Simulation summary

RuO2 (P4_2/mnm), hydrogen interstitial migration, slowest diffusion direction, in the (001) plane, tunneling neglected by RPBE + harmonic transition-state theory on rescaled r²SCAN geometries and vibrations (remark: not checked against measurements; run without spin, though r2SCAN would give the crystal moments) → log10 of the diffusion coefficient in m²/s at 100 °C -22.1, log10 of the diffusion coefficient in m²/s at 400 °C -14.9, log10 of the diffusion coefficient in m²/s at 800 °C -11.6, activation energy for diffusion from the Arrhenius slope at 400 °C 1.19 eV, log10 of the diffusion pre-exponential factor D_0 (m²/s) at 400 °C -6.0
P42/nmc tetragonal HfO2 containing 9.38% yttrium and 9.38% phosphorus on the metal sites, stress-free, Hf26Y3P3O64 SQS supercell, one configuration by r²SCAN+rVV10 (remark: the tetragonal cell is distorted, and is tetragonal only on average) → density 9.347 g cm⁻³
Cu (Fm-3m), pair of substitutional ruthenium (replacing copper) and interstitial hydrogen atoms, 108-site supercell, pair separation 1.69 Å, 3 common host neighbors, H coordinated by 3 Cu by RPBE on rescaled r²SCAN geometries (remark: not checked against measurements) → pair binding energy (positive when binding is favorable) 0.159 eV
amorphous InGaZnO_x (In/Ga/Zn molar ratio 3/1/2), O atom (bonded to 1 In, 1 Ga and 2 Zn; 3.04 Å from the defect) at an O vacancy (charge +2; the missing O was bonded to 2 In and 1 Ga; nearest metals In at 2.3 Å, In at 2.4 Å, Ga at 2.6 Å, Zn at 3.4 Å and Ga at 3.5 Å) by DFT (r2SCAN) (remark: such values missed their lab check; a learned potential made the glass) → oxygen-17 quadrupolar coupling C_Q -3.16 MHz, asymmetry η_Q of the quadrupole coupling tensor 0.60
elementary step SiH3Cl* + * → SiH3* + Cl* on tetragonal WSi2(112) with Si termination by harmonic transition-state theory on optB88-vdW//rev-vdW-DF2 (remark: the same calculation in rev-vdW-DF2 missed its lab check on barriers) → 200 °C forward rate constant, log10(k/s⁻¹) 7.9, 300 °C forward rate constant, log10(k/s⁻¹) 8.5, 400 °C forward rate constant, log10(k/s⁻¹) 8.9, common logarithm of the rate constant of the back reaction in s⁻¹ per site, at 300 °C and unit coverages -2.3, log10 of the reaction probability per gas-surface collision at 300 °C -3.3
InGaZnO4 (P2/m), Mg_Zn-O_i, Ga and Zn ordered in rows, charge +1, spin 1/2, about Cs symmetry, nucleus: Mg with 6 O at 1.97 to 2.13 Å, part of the defect, 2.12 Å from the atom with the most spin by PBEsol on HSE06 geometries (remark: the isotropic part lacks core polarization) → ²⁵Mg isotropic hyperfine coupling constant 2.00 MHz, ²⁵Mg axial hyperfine parameter b (A∥ = a + 2b) -0.23 MHz
clean (001) surface of C54-TiSi2, reaction Hf(NMe2)4 → C8H23HfN4* + H* (by C-H scission; Hf(NMe2)4 = tetrakis(dimethylamido)hafnium) at a full inhibitor layer of acetic acid (bound by AcOH → C2H3O2* + H*; 3.2 per nm²), less one molecule per cell,, 1.57 nm² supercell by r²SCAN+rVV10 (remark: not checked against measurements; the slab has a lower form) → transition-state level, with the zero of energy at the separated reactants -0.62 eV, activation energy from the adsorbed state 1.07 eV, E_TS(inhibited) − E_TS(uninhibited), each at its best site 1.84 eV, reaction energy to the adsorbed products, relative to the separated reactants -0.79 eV
a-SiO2 (4.1 OH/nm²), reaction [C4H7O2]* + MoO2Cl2 → Cl* + [C4H7O2]MoO2Cl at a full inhibitor layer of butanoic acid (bound by nPrCOOH + OH* → C4H7O2* + H2O; 3.4 per nm²), 1.45 nm² supercell by optB88-vdW//r²SCAN+rVV10 (remark: not checked against measurements; one patch of a glass that a learned potential made; the slab has a lower form) → transition-state level, with the zero of energy at the separated reactants 0.94 eV, activation energy from the adsorbed state 1.84 eV, reaction energy to the adsorbed products, relative to the separated reactants -0.58 eV, E(separated products) − E(separated reactants) 0.76 eV